First-principles data

GGA-PBEsol run on ordered Cs0.5Li0.5TaO3 (#225) finished: lowest Γ-point phonon frequency excluding acoustic modes (imaginary reported as negative) = -210.2 cm⁻¹, mean electronic dielectric constant ε_∞ = 5.865
EAM (force field) run on TaMo3 (#223) finished: mean atomic volume = 17 Å³ per atom